DFT results

BaTiO3 (barium metatitanate) [P4mm, No. 99], tetragonal perovskite structure, in tension along [100], other stresses relaxed by r2SCAN meta-GGA (remark: in r2SCAN the structure is unstable, or nearly so, even before it's strained) → distance between the Ti-O neighbours that the load stretches most (at 12.5% tensile strain) 2.236 Å, distance between the Ti-O neighbours that the load stretches most (at 15% tensile strain) 2.285 Å, distance between the Ti-O neighbours that the load stretches most (at 17.5% tensile strain) 2.335 Å, distance between the Ti-O neighbours that the load stretches most (at 20% tensile strain) 2.384 Å, distance between the Ti-O neighbours that the load stretches most (at 22.5% tensile strain) 2.434 Å, distance between the Ti-O neighbours that the load stretches most (at 25% tensile strain) 2.483 Å